{"compound": "cubic diamond (C)", "system": "S at a substitutional site adjacent to N at a substitutional site, charge state 0, total spin 1/2, point group approx. Cs", "method": "r2SCAN on HSE06 geometries", "remark": "this charge is never the stable one", "combined contribution of all carbon atoms to the net spin magnetisation [electrons]": 0.73, "combined contribution of all nitrogen atoms to the net spin magnetisation [electrons]": 0.02, "combined contribution of all sulfur atoms to the net spin magnetisation [electrons]": 0.25}
{"compound": "4H-SiC", "space_group": "P6_3mc, no. 186", "system": "native C interstitial adjacent to a Si-on-C antisite defect, 4H, C(k) site, q = +1, S = 1/2, approx. Cs symmetry", "method": "HSE06", "remark": "this charge is never the stable one", "combined contribution of all carbon atoms to the net spin magnetisation [electrons]": 0.76, "combined contribution of all silicon atoms to the net spin magnetisation [electrons]": 0.24}